DFT results

Within r²SCAN with HSE06 band edges, an YPt3/InGaAs2 (110) Schottky junction (remark: this method failed its lab check) is found to have a Schottky barrier Φn of 0.06 eV and a Schottky barrier Φp of 0.46 eV.

Within r²SCAN+rVV10 with HSE06 band edges, monolayer antimonene on Tl(10-10) (remark: this method failed a lab check: a barrier's change between two contacts, against spectra) is found to have a Schottky barrier Φn of 0.572 eV and a Schottky barrier Φp of 0.897 eV.

I-42d ZnGeP2(110) on F-43m ZnS(110) was studied in r²SCAN+rVV10 with dielectric-dependent hybrid r²SCAN band edges (remark: not checked against measurements), where its ΔEv (ZnGeP2 relative to ZnS) equals 1.54 eV and its ΔEc (ZnGeP2 relative to ZnS) equals -0.54 eV.

rhombohedral SrCN2 (11-20) deposited on trigonal Nd2O3 (0001) was studied in r²SCAN+rVV10, where its ideal work of separation equals 0.86 J m-2, its minimum atom–atom distance between film and substrate equals 2.39 Å and its interface dipole potential equals -1.67 eV.

Within r²SCAN+rVV10, rhombohedral RbTmS2 (10-14) deposited on cubic SnTe (111) is found to have an ideal work of separation of 0.37 J m-2, a minimum atom–atom distance between film and substrate of 2.75 Å and an interface dipole potential of -0.86 eV.

Within r²SCAN, crystalline Zr3ScC4/HfO2, interfacial oxygen 7 nm⁻² (remark: a learned potential made the glass) is found to have a Φm,vac (separated metal slab) of 5.186 eV.

Y3Zr/ZrO2 was studied in r²SCAN with HSE06 band edges (remark: a learned potential made the glass; doubtful), where its Schottky barrier Φp equals 4.284 eV.

Within r²SCAN+rVV10, monoclinic La2SiO5 (10-1) deposited on tetragonal BaO2 (001) is found to have an ideal work of separation of 0.60 J m-2, a minimum atom–atom distance between film and substrate of 2.51 Å and an interface dipole potential of 0.64 eV.

Within r²SCAN, a CaSi/Ge (110) Schottky junction is found to have an energy per unit interface area of -0.10 J m-2.

Within r²SCAN+rVV10 with HSE06 band edges, P63/mmc Ti2AlC(0001) on F-43m AlSb(110) (remark: this method failed a lab check: a barrier's change between two metals on one substrate) is found to have a Schottky barrier Φn of 0.80 eV and a Schottky barrier Φp of 0.75 eV.

the Al0.5Ga0.5N/Al0.25Ga0.75N heterojunction (substrate: Al0.5Ga0.5N(0001)) was studied in HSE06 with spin–orbit coupling (remark: this method failed a lab check: barrier for holes), where its ΔEv (Al0.5Ga0.5N relative to Al0.25Ga0.75N) equals -0.194 eV.

cubic LaBi (100) deposited on trigonal GeO2 (10-11) was studied in r²SCAN+rVV10, where its minimum atom–atom distance between film and substrate equals 2.18 Å.